DFT results

Within HSE06, a substitutional Rh impurity at the W site (Rh(W)) in 2H-WSe2 (remark: a charge may not be stable) is found to have a lower end of the stable charge-state range of -2 e. Within LAK on r²SCAN geometries, an O atom (bonded to 2 Ga and 1 Zn; 3.17 Å from the defect) at interstitial H (charge -1; as H on metal; nearest metals Ga at 1.7 Å, Ga at 1.8 Å, Ga at 2.5 Å, In at 2.8 Å and Ga at 3.2 Å) in InGaZnO4 (amorphous, quench rate = 270 K/ps) (remark: such values missed their lab check; a learned potential made the glass; usually not the lowest form at this charge; includes a lasting rearrangement of the glass; the sign means little, as η is near 1) is found to have an oxygen-17 quadrupolar coupling C_Q of -4.15 MHz. Cp(ads) + O(ads) → cyclo[CCHCHCHCH](ads) + OH(ads) on the Mo(110) surface was studied in harmonic transition-state theory on optB88-vdW//rev-vdW-DF2 (remark: the same calculation in rev-vdW-DF2 missed its lab check on barriers), where its log10 of the forward rate constant in site⁻¹ s⁻¹ at 200 °C and unit coverages equals -2.6, its log10 of the forward rate constant in site⁻¹ s⁻¹ at 300 °C and unit coverages equals 0.1, its log10 of the forward rate constant in site⁻¹ s⁻¹ at 400 °C and unit coverages equals 2.0 and its log10(k_rev/s⁻¹) at 300 °C, per site at unit coverages equals 7.3. Within rev-vdW-DF2//r²SCAN+rVV10, the reaction Hf* + 4 F* + HCOOH(g) → Hf vacancy + HfF3(HCOO)(g) + HF(g) at a top Hf atom (originally bonded to 6 F) on HfF4(100) (1.52 nm² cell) (remark: r2SCAN+rVV10 missed its lab check on which materials etch) is found to have an overall energy of reaction per atom etched of 2.95 eV. HfCo2Si2 (hafnium cobalt silicide) (space group I4/mmm) was studied in HSE06 (remark: not checked against measurements; this method has a lower state, which isn't used), where its resistivity–mean free path product for transport along a, constant-λ approximation equals 18.4 ×10⁻¹⁶ Ω m², its c-axis ρ₀λ figure of merit in the constant-mean-free-path approximation equals 9.05 ×10⁻¹⁶ Ω m² and its direction-averaged ρ₀λ product (constant mean free path approximation) equals 13.7 ×10⁻¹⁶ Ω m². Within B2GP-PLYP-D3(BJ)//ωB97X-D3(BJ), gaseous RhF(OH) (name: fluoro(hydroxo)rhodium) (remark: the doublet is spin-contaminated, so the true gap may differ much) is found to have an Eel(doublet) − Eel(quartet) of 0.41 eV. aqueous [Co(C3H2O4)(H2O)4]⁺ (octahedral, singlet, ligand bound by 2 carboxyl O; ligand, in any protonation state: malonate) was studied in B3LYP-D4/C-PCM with no outer waters, where its harmonic frequency of the highest-energy normal mode equals 3775 1/cm. Within transition-state theory on rev-vdW-DF2//r²SCAN+rVV10, the etch step *NbOF + *F → NbOF2(g) (the Nb is an adatom, and takes F from the terrace) on Nb(110) with a terrace F density of 3.3 per nm² (1.23 nm² cell) (remark: not checked against measurements; a higher saddle may lie on the way; its electronic state is in doubt; the products lie above the transition state) is found to have a log10 k for crossing the barrier at 25 °C (k in s⁻¹) of 3.8, a log10 k for crossing the barrier at 250 °C (k in s⁻¹) of 7.9 and a log10 k for crossing the barrier at 600 °C (k in s⁻¹) of 10.0. A substitutional B impurity at the W site (B(W)) in 2H-WS2 was studied in r²SCAN+rVV10 with HSE06 band edges (remark: this method missed its lab check), where its acceptor level (0/-) above Ev equals 0.45 eV, its acceptor level (0/-) below Ec equals 1.13 eV, its double acceptor level (-/2-) above Ev equals 1.13 eV and its double acceptor level (-/2-) below Ec equals 0.45 eV. gaseous Ru(EtCp)(dmpd) (dmpd: 2,4-dimethylpentadienyl) was studied in PBE0-D3(BJ), where its electric dipole moment equals 0.98 D, its HOMO energy, E_HOMO equals -5.67 eV, its computed ΔE_HOMO-LUMO equals 5.46 eV, its zero point energy equals 794.5 kJ/mol, its standard molar entropy at 298 K equals 512 J/(mol K) and its harmonic vibrational frequency of the most intense IR band equals 3039 1/cm. Within ωB97X-D3(BJ), gaseous GeMe(NH2)2 (name: diamido(methyl)germanium) is found to have a Ge partial atomic charge (Hirshfeld) of 0.32 e, a Hirshfeld charge of the methyl ligand of -0.08 e, a charge on each amido ligand (Hirshfeld) of -0.12 e, a Hirshfeld spin population on the Ge atom of 0.61, a Hirshfeld-partitioned spin population of the methyl fragment of 0.13 and a spin population per NH2 ligand (Hirshfeld) of 0.12. Within transition-state theory on ωB97M-V//r²SCAN+rVV10 with a CCSD(T) cluster correction, the reaction Cl* + H* → HCl(g) (recombinative desorption) at the two atoms of one dimer (Si-Cl and C-H) on otherwise H-covered Si(001)-2×1 (2.36 nm² cell) (remark: r2SCAN+rVV10 missed its lab check on barriers; a lower path may exist; the products lie above the transition state) is found to have a log10 k (k in s⁻¹) at 400 °C of -8.5, a log10 k (k in s⁻¹) at 600 °C of -3.3, a log10 k (k in s⁻¹) at 800 °C of 0.0 and a log10 k (k in s⁻¹) at 1000 °C of 2.2.